Q: What does r²SCAN give for HfFe4B4 (P42/nmc)?
A: The ΔE_f is -0.29 eV per atom.

Task: estimate the r2SCAN+rVV10 result for BaAg2HfS4 (I222).
Answer: ΔE_f -1.32 eV per atom

Q: What does r2SCAN+rVV10 give for Cs4OF2 (Pbam)?
A: The ΔE_f is -2.18 eV per atom.

Task: estimate the r²SCAN result for Zn3Al2 (No. 166).
Answer: ΔE_f 0.03 eV per atom

Task: estimate the r²SCAN result for ScAg2Zn10 (No. 69).
Answer: ΔE_f -0.11 eV per atom

Q: What does r²SCAN give for Li3PbF7 (No. 8)?
A: The ΔE_f is -2.66 eV per atom.

Q: What does r²SCAN give for Ca2PdGa (No. 11)?
A: The ΔE_f is -0.62 eV per atom.

Q: What does r²SCAN give for NaCu2PdCl6 (No. 148)?
A: The ΔE_f is -0.92 eV per atom.